First-principles data

We ran HSE on H interstitial close to the Si(110)/SiO₂ interface (within amorphous SiO₂, 3.0 Å off interface 2, attached to 1 O in charge state q = +1, to 1 Si in charge state q = -1) (remark: one site in one model; shallow levels aren't counted) and found that its equilibrium charge state for any Fermi level position in the Si gap is 1 e.